TiTa2NbCo8 (Pmm2, no. 25), neutral Ti-on-Co antisite defect (site 4 of 4), 24 atoms per supercell; DFT (PBEsol); density of states within about 0.4 eV of the Fermi level 1.317 states/eV per atom; net spin moment of the cell 0.001 μB; largest spin moment on one atom 0.000 μB
IrCo2Cu2Al5 (C2/m, no. 12); SG4; density of states within about 0.4 eV of the Fermi level 0.478 states/eV per atom
ordered Hf0.5Ti0.5Se1.5Te0.5 (P21/m, no. 11), substitutional Ta impurity at the Ti site, on 1 of 4 sublattice sites; TASK; density of states within about 0.4 eV of the Fermi level 0.354 states/eV per atom
MoPd9Ag2 (P4/mmm, no. 123), substitutional In impurity at the Ag site, on 1 of 4 sublattice sites; r2SCAN meta-GGA; density of states within about 0.4 eV of the Fermi level 0.846 states/eV per atom
Ti4CdAg (Pmmn, no. 59); r2SCAN meta-GGA; density of states within about 0.4 eV of the Fermi level 0.780 states/eV per atom
RuCl2Br (Cc, no. 9); vdW-DF-cx; density of states within about 0.4 eV of the Fermi level 0.684 states/eV per atom
delta′-Ti2N (I41/amd); DFT-LDA; density of states within about 0.4 eV of the Fermi level 0.486 states/eV per atom
NbMo2CrC2 (P3m1, no. 156), substitutional Ti impurity at the Nb site, on 1 of 4 sublattice sites; HSE06 hybrid DFT (remark: doubtful: the average over energy may be far from the value at the Fermi level itself, and can even change the other way); density of states within about 0.4 eV of the Fermi level 0.383 states/eV per atom